Simulation summary

LDA predicts that wurtzite GaN with Zn on 16.7% of the cation sites and Hf on 16.7% of the cation sites ((0001) film at 0% biaxial strain, one quasi-random Ga32Zn8Hf8N48 cell) (remark: not checked against measurements) has a longitudinal sound speed along c at open circuit of 6.44 km/s. r²SCAN predicts that Zn,O-codoped wurtzite GaN with 2.08% of the cation sites occupied by Zn and 2.08% of the anion sites by O (zero pressure, one Ga47ZnN47O SQS) (remark: not checked against measurements) has a longitudinal sound speed along c at open circuit of 8.09 km/s. r2SCAN+rVV10 gives wurtzite-type AlN with gadolinium substituted on 8.33% of the cation sites ((0001)-oriented film at 0% biaxial strain, single Al44Gd4N48 special quasirandom structure) (remark: not checked against measurements) a longitudinal sound speed along c at open circuit of 9.61 km/s. r2SCAN+rVV10 predicts that wurtzite-type AlN with magnesium substituted on 4.17% and germanium on 4.17% of the cation sites (zero pressure, one Al44Mg2Ge2N48 SQS) has a longitudinal sound speed along c at open circuit of 10.89 km/s. LDA predicts that wurtzite-type GaN with lanthanum substituted on 8.33% of the cation sites ((0001)-oriented film at -2% biaxial strain, single Ga44La4N48 special quasirandom structure) (remark: not checked against measurements) has a longitudinal sound speed along c at open circuit of 7.56 km/s. HSE predicts that wurtzite ZnO with aluminum substituted on 12.5% of cation sites and a compensating cation-vacancy concentration of 6.25% of cation sites (zero pressure, one Zn39Al6O48 SQS) (remark: not checked against measurements) has a longitudinal sound speed along c at open circuit of 6.30 km/s. HSE gives Si,C-codoped wurtzite Al0.75Sc0.25N with 2.08% of the cation sites occupied by Si and 2.08% of the anion sites by C (zero pressure, one Al35Sc12SiCN47 SQS) a longitudinal sound speed along c at open circuit of 9.35 km/s. HSE predicts that Mg,O-codoped wurtzite Al0.67Sc0.33N with 8.33% of the cation sites occupied by Mg and 8.33% of the anion sites by O (zero pressure, one Al28Sc16Mg4N44O4 SQS) has a longitudinal sound speed along c at open circuit of 8.55 km/s. r²SCAN predicts that wurtzite Al0.75Sc0.25N with silicon substituted on 6.25% of cation sites and a compensating cation-vacancy concentration of 2.08% of cation sites ((0001)-oriented film at +2% biaxial strain, single Al32Sc12Si3N48 special quasirandom structure) (remark: not checked against measurements) has a longitudinal sound speed along c at open circuit of 8.92 km/s. GGA-PBEsol gives wurtzite AlN alloyed with In at 25% of cation sites, where In-containing and In-free basal cation planes alternate (relaxed lattice, Al36In12N48 simulation cell) a longitudinal sound speed along c at open circuit of 8.86 km/s. GGA-PBEsol gives wurtzite ZnO with Li on 16.7% of the cation sites and Al on 16.7% of the cation sites (stress-free, one quasi-random Zn32Li8Al8O48 cell) (remark: not checked against measurements) a longitudinal sound speed along c at open circuit of 6.28 km/s. HSE predicts that wurtzite-type AlN with beryllium substituted on 12.5% and zirconium on 12.5% of the cation sites (zero pressure, one Al36Be6Zr6N48 SQS) (remark: linear only in small strains) has a longitudinal sound speed along c at open circuit of 8.78 km/s.